Calculated properties

| formula | space group | case | method | result |
|---|---|---|---|---|
| Al2Zr2GeO6(BO3)2 | C2 | - | HSE06 | computed least direct gap 5.49 eV; computed band gap with spin-orbit coupling 5.31 eV |
| Ge1 Nb2 Ta2 V7 | R3̄m, No. 166 | - | r2SCAN | energy of formation -0.2 eV/atom |
| Cs2Rb3KTa2O8 | R3 | (41-50) surface | r2SCAN | surface energy 0.3 J/m2 |
| Cd2 In1 Na1 S4 | I4̄2m, No. 121 | - | r2SCAN | shear modulus 13 GPa; Young's modulus 37 GPa |
| B2 Cs2 O12 Rb1 Ta3 | Amm2, No. 38 | (1 1 1) surface | r2SCAN | surface energy 1.0 J/m2 |
| BaSr7Ti8O24 | Pm-3m | - | r2SCANh | computed band gap with spin-orbit coupling 3.08 eV; density 5.28 g/cm³; energy above competing phases 3 meV/atom |
| Al1 Cu2 Ga1 Se5 Zn1 | P1, No. 1 | (0 1 0) surface | r2SCAN | surface energy 0.5 J/m2 |
| Li1 Os1 Pt1 | P3m1, No. 156 | - | r2SCAN | resistivity at 300 K of a square wire 8 nm wide in r2SCAN 9.4 μΩ cm |